reaction cyclo[CH2CH2CH2CHCH]* → cyclo[CH2CH2CHCHCH]* + H* on Si-terminated hexagonal MoSi2(10-11) by rev-vdW-DF2 (remark: not checked against measurements) => reaction energy with each species adsorbed separately 0.48 eV
a-Si₃N₄ (4.3 F nm⁻², 4.3 NH nm⁻²), etch step (*N)SiF3 + FNO(g) → *N(NO) + SiF4(g) (FNO breaking the last Si-N back bond; once the site has reacted with 2 HF), at the Si that starts bonded to F at 1.57, F at 1.58, F at 1.58 and N at 1.67 Å, whose 1.67 Å bond breaks, 1.16 nm² cell by rev-vdW-DF2//r2SCAN+rVV10 (remark: not checked against measurements; its edge-sharing tetrahedra may be unusually reactive; one patch of a glass that a learned potential made; one site of one small amorphous model; the surface is metastable, as it has a lower form) => E(separated products) − E(separated reactants) -0.75 eV, reaction energy from separated reactants to adsorbed products -1.11 eV, desorption energy E_des of the volatile product 0.37 eV
the reaction NH2* → NH* + H* on Si-terminated C49-TiSi2(021) (axes a < c < b) by RPBE//rev-vdW-DF2 (remark: not checked against measurements) => reaction energy with each species adsorbed separately 0.25 eV
MoO(OH)(ad) → Mo(OH)(ad) + O(ad) on β-Mo₂N(001) (Mo/N-terminated) by optB88-vdW//rev-vdW-DF2 (remark: this method puts whole depositions too far uphill) => reaction energy with each species adsorbed separately 1.41 eV
CCHCHCO* → CCHCHC* + O* on Rh(211) by r2SCAN+rVV10//rev-vdW-DF2 (remark: not checked against measurements; the slab's lower magnetic state isn't used) => reaction energy with each species adsorbed separately -0.28 eV
the reaction CH3C(O)CHCCH* → CH3CCHCCH* + O* on Mo(321) by r2SCAN+rVV10//rev-vdW-DF2 (remark: not checked against measurements) => reaction energy with each species adsorbed separately -1.56 eV
amorphous AlN, reaction Al-N + H2 → Al-H + H-N of one molecule with one Al-N bond, at one 2.09 Å bond picked for a low transition state, with the attacked Al bonded to 4 N, and the leaving N to 4 Al at angles of 107°, 107° and 130° to the bond by r2SCAN on r2SCAN+rVV10 geometries (remark: the same calculation in r2SCAN+rVV10 missed its lab check on reaction energies; a learned potential made the glass; other bonds change too; the search is unsure in glasses with a metal; the molecule falls apart with no barrier) => ΔEr with respect to the isolated gas molecule and the empty glass host (exothermic if < 0) 0.10 eV
surface reaction CH₂CNCH* + O* ⟶ CHCNCH* + OH* on the Ir(111) slab by rev-vdW-DF2 (remark: not checked against measurements) => reaction energy with each species adsorbed separately 0.03 eV
HCO* → CH* + O* on W(110) by RPBE//rev-vdW-DF2 (remark: not checked against measurements) => reaction energy with each species adsorbed separately -1.97 eV
amorphous SiO₂ with 4.1 OH/nm², reaction [C5H7O2]* + MoF6 → F* + [C5H7O2]MoF5* at a full inhibitor layer of acetylacetone (enol) (bound by Hacac → C5H7O2* + H*; 0.7 per nm²), 1.45 nm² cell by optB88-vdW//r2SCAN+rVV10 (remark: not checked against measurements; a product has no bond to the surface, and might desorb; one patch of a glass that a learned potential made; other bonds change too; the slab has a lower form) => ΔE, separated reactants → adsorbed products -0.98 eV
CHCHCHCC* → CCHCHCC* + H* on Ru(101̄1) by optB88-vdW//rev-vdW-DF2 (remark: not checked against measurements) => reaction energy with each species adsorbed separately -0.23 eV
AlH(CH₃)* → Al(CH₃)* + H* on Al/Ni-terminated NiAl(110) by rev-vdW-DF2 (remark: this method puts whole depositions too far uphill) => reaction energy with each species adsorbed separately -0.13 eV
bare Cu(111) slab, reaction [C2H3O2]* + HfI4 → I* + [C2H3O2]HfI3* at a full inhibitor layer of acetic acid (bound by AcOH → C2H3O2* + ½ H2; 6.7 per nm²), 1.48 nm² cell by r2SCAN+rVV10 (remark: not checked against measurements; a product has no bond to the surface, and might desorb) => ΔE, separated reactants → adsorbed products -1.72 eV
reaction TiCp(NH)Cl3* → TiCp(NH)Cl2* + Cl* on N/Ti-terminated TiN(100) by r2SCAN+rVV10//rev-vdW-DF2 (remark: this method puts whole depositions too far uphill) => reaction energy with each species adsorbed separately 0.15 eV
loss of one H atom from adsorbed CH₃CH₂C to the surface, forming CH₃CHC* and H*, on Al-terminated Al₃Ti(110) by r2SCAN+rVV10//rev-vdW-DF2 (remark: not checked against measurements) => reaction energy with each species adsorbed separately 0.28 eV
amorphous Si2N2O with 1.7 NH2, 3.4 OH and 3.4 NH per nm², etch step (*NH)(*O)SiF2 + HF(g) → (*O)SiF3···*NH2 (HF adding across the Si-N back bond; once the site has reacted with 1 HF), at the Si that starts bonded to F at 1.58, F at 1.60, O at 1.62 and N at 1.68 Å, 1.18 nm² cell by r2SCAN+rVV10 (remark: not checked against measurements; its edge-sharing tetrahedra may be unusually reactive; one patch of a glass that a learned potential made; one site of one small amorphous model; the surface is metastable, as it has a lower form) => reaction energy from separated reactants to product -0.49 eV